## beta-N4Si3, carbon atom occupying a silicon lattice site adjacent to a hydrogen interstitial defect
HSE06 results
spin magnetic moment in the +1 charge state: 0 μB
spin magnetic moment in the -1 charge state: 0 μB
spin magnetic moment in the -3 charge state: 0 μB

## ferroelectric LiNbO3 (space group R3c), interstitial H, in the growth that favours it most
r2SCAN with HSE06 band edges results
ΔEf(q = +1) with the Fermi energy at the VBM: -2.62 eV
ΔEf(q = 0) with the Fermi energy at the VBM: 1.70 eV
ΔEf(q = -1) with the Fermi energy at the VBM: 6.31 eV